Computed values

1. FeRh6Al5 (Cmmm): r²SCAN zz component of the Fe electric-field-gradient tensor in its principal axis system 0.56 ×10²¹ V/m², EFG asymmetry (Fe) 0.01
2. SrCaRu2Si2 (P4mm): r²SCAN formation energy per atom -0.7 eV per atom
3. iron(III) arsenate (P-1): r2SCAN+U net spin moment 0.0 Bohr magnetons per atom
4. Ca2CuAlO5 (Ima2): r²SCAN net spin moment 0.0 Bohr magnetons per atom